Computed values

Li2Ti3VN6 (C2/m) by DFT-r2SCAN (remark: the magnetic order is undecided) -> magnetic moment per atom 0.00 Bohr magnetons per atom
Mg3Fe2Ga4Te12 (I-42m) by r2SCAN+rVV10 -> magnetic moment per atom 0.00 Bohr magnetons per atom